DFT results

Y2MgAu4In in P4/mmm | DFT-r2SCAN | shear modulus of elasticity 21.1 GPa | modulus of elasticity 59.0 GPa | Poisson's coefficient ν 0.40 | density 11 g/cm³ | bulk modulus 96.2 GPa | universal anisotropy 0.09
BaLu₂O₄ in Cmcm, No. 63 | DFT-r2SCAN | shear modulus of elasticity 66.3 GPa | modulus of elasticity 170 GPa | Poisson's coefficient ν 0.29 | density 8.72 g/cm³ | bulk modulus 133 GPa | universal anisotropy 0.42
C₃₈H₂₄Co₂N₆O₁₀ in P-1, No. 2 | r2SCAN+rVV10 | shear modulus of elasticity 10.8 GPa | modulus of elasticity 28.8 GPa | Poisson's coefficient ν 0.33 | density 1.80 g/cm³ | bulk modulus 16.7 GPa | universal anisotropy 28
C18H18Bi2Br6S4 in P-1 | r2SCAN+rVV10 | shear modulus of elasticity 6.7 GPa | modulus of elasticity 16.8 GPa | Poisson's coefficient ν 0.26 | density 3.00 g/cm³ | bulk modulus 10.6 GPa | universal anisotropy 3.8